We ran PET-OMat-S (machine-learned potential) on neutral V_Ta in TiTaNbC3 (I4mm) (relative to the pure elements, supercell of 30 atoms) and found that its defect formation energy is 5.16 eV.
We ran PBE on the Heusler TiNi2Al (110) surface (film 6.3 angstroms in thickness) and found that its surface energy γ is 1.80 J/m2.